DFT results

tetragonal Li₆SiWTe₈ (P4̄2m, #111), -0.8% equibiaxial strain in (001) by DFT (PBE) → volume per atom 36.0 Å³ per atom
tetragonal HgCl (I4₁/amd, #141) by DFT (PBEsol) → mass density 7.863 g/cm³, mean nearest-neighbor separation 2.658 Å, cell parameter a 6.427 Å, mean Hg-site bond distance (CN = 2) 2.658 Å; vs observed: HgCl (I4/mmm): density = 7.15 g/cm³ (298 K)